Simulation summary

formula, space group, method, remark, result
HfNI, Pmmn, "a calculation of effective masses (r2SCAN on HSE06+D3's structure, without spin-orbit coupling)", -, mh* along the heaviest direction 1.56 m_0; energy separation between the highest and second-highest valence bands at the VBM k-point 0.26 eV; minimum energy separation to the next conduction band for states near the CBM 1.53 eV; smallest energy separation to the next band among states near the valence band maximum 0.20 eV
InAl4P5, "I-4, No. 82", r2SCAN+rVV10, -, mh* along the heaviest direction 0.61 m_0; energy separation between the highest and second-highest valence bands at the VBM k-point 0.00 eV; minimum energy separation to the next conduction band for states near the CBM 0.55 eV; smallest energy separation to the next band among states near the valence band maximum 0.00 eV
Th2SnN2S2, R-3m, r2SCAN meta-GGA, -, mh* along the heaviest direction 0.93 m_0; DOS effective mass md* for holes 0.64 m_0; energy separation between the highest and second-highest valence bands at the VBM k-point 1.74 eV; smallest energy separation to the next band among states near the valence band maximum 1.19 eV
GaGeS, R-3m, r2SCAN+rVV10, or more, mh* along the heaviest direction 50 m_0
Pb2GaTaO6, R3, r2SCAN meta-GGA, -, mh* along the heaviest direction 0.66 m_0; energy separation between the highest and second-highest valence bands at the VBM k-point 0.47 eV; minimum energy separation to the next conduction band for states near the CBM 0.77 eV; smallest energy separation to the next band among states near the valence band maximum 0.37 eV; splitting between the spin-up and spin-down conduction band minima 0.00 eV; abs(Ev↑ − Ev↓) 0.00 eV
TlCrSnS4, Pm, r2SCAN+rVV10, -, mh* along the heaviest direction 3.57 m_0; energy separation between the highest and second-highest valence bands at the VBM k-point 0.21 eV; minimum energy separation to the next conduction band for states near the CBM 0.91 eV; smallest energy separation to the next band among states near the valence band maximum 0.02 eV
Zn2TeI2, "I-4m2, No. 119", r2SCAN+rVV10, -, mh* along the heaviest direction 1.49 m_0; energy separation between the highest and second-highest valence bands at the VBM k-point 0.00 eV; minimum energy separation to the next conduction band for states near the CBM 1.01 eV; smallest energy separation to the next band among states near the valence band maximum 0.00 eV; average in-plane me* 0.21 m_0
CuTeI, "P2_1/c, No. 14", r2SCAN+rVV10, -, mh* along the heaviest direction 3.71 m_0; energy separation between the highest and second-highest valence bands at the VBM k-point 0.45 eV; minimum energy separation to the next conduction band for states near the CBM 0.25 eV; smallest energy separation to the next band among states near the valence band maximum 0.04 eV; mean effective mass m* of the heavier charge carrier 1.32 m_0